Simulation summary

[r²SCAN shifted to the HSE06 gap] sodium calcium fluoride (NaCa4F10) [#12]: Abbe number = 4.7
[r²SCAN shifted to the HSE06 gap] NiCN2 [#194]: Abbe number = 12
[r²SCAN+rVV10 shifted to the HSE06 gap] C12H11N3O3 [#2]: Abbe number = 5.5
[r²SCAN+rVV10 shifted to the HSE06 gap] C12H13BF2O4 [#2]: Abbe number = 9.8
[r²SCAN+rVV10 shifted to the HSE06 gap] C40H24CuN6O6 [#2]: Abbe number = 13
[r²SCAN shifted to the HSE06 gap] strontium copper oxide (SrCuO2) [#63]: Abbe number = 11
[r²SCAN shifted to the HSE06 gap] CsSeO2Cl [P21/m]: Abbe number = 9.5
[r²SCAN+rVV10 shifted to the HSE06 gap] Ca(N3)2·2H2O [#14]: Abbe number = 32